DFT results

the reaction Ir(MeCp)(cod)* + O* → Ir(MeCp)* + cyclo[CH(O)CH2CH2CHCHCH2CH2CH]* on Ir(211), cod: 1,5-cyclooctadiene / harmonic transition-state theory on optB88-vdW//rev-vdW-DF2 (remark: the same calculation in rev-vdW-DF2 missed its lab check on barriers; a much lower path may exist) / log10 of the forward rate coefficient in s⁻¹ per surface site at 200 °C, for unit coverages of the reactants: -16.4 / log10 of the forward rate coefficient in s⁻¹ per surface site at 300 °C, for unit coverages of the reactants: -11.0 / log10 of the forward rate coefficient in s⁻¹ per surface site at 400 °C, for unit coverages of the reactants: -7.2 / log₁₀(k_−1/s⁻¹), reverse step, per site with θ = 1 for each reacting adsorbate, T = 300 °C: -16.0
dissociation step *CCHC → *CHC + *C on the (111) facet of Rh / harmonic transition-state theory on optB88-vdW//rev-vdW-DF2 (remark: the same calculation in rev-vdW-DF2 missed its lab check on barriers) / 200 °C forward rate constant, log10(k/s⁻¹): 2.2 / 300 °C forward rate constant, log10(k/s⁻¹): 4.2 / 400 °C forward rate constant, log10(k/s⁻¹): 5.6 / log₁₀(k_−1/s⁻¹), reverse step, per site with θ = 1 for each reacting adsorbate, T = 300 °C: 3.6
the reaction CHNH2* → CHNH* + H* on Al-terminated θ-CuAl2(001) / harmonic transition-state theory on r2SCAN+rVV10//rev-vdW-DF2 (remark: the same calculation in rev-vdW-DF2 missed its lab check on barriers) / 200 °C forward rate constant, log10(k/s⁻¹): -0.2 / 300 °C forward rate constant, log10(k/s⁻¹): 2.2 / 400 °C forward rate constant, log10(k/s⁻¹): 3.9 / log₁₀(k_−1/s⁻¹), reverse step, per site with θ = 1 for each reacting adsorbate, T = 300 °C: 5.5
the reaction Al(iPr-amd)I* → Al(iPr-amd)* + I* on Al/Ni-terminated NiAl(110), iPr-amd: N,N'-diisopropylacetamidinate / harmonic transition-state theory on r2SCAN+rVV10//rev-vdW-DF2 (remark: the same calculation in rev-vdW-DF2 missed its lab check on barriers; a bond is so stretched that an adsorbate may be little more than its pieces) / 200 °C forward rate constant, log10(k/s⁻¹): 9.9 / 300 °C forward rate constant, log10(k/s⁻¹): 10.3 / 400 °C forward rate constant, log10(k/s⁻¹): 10.6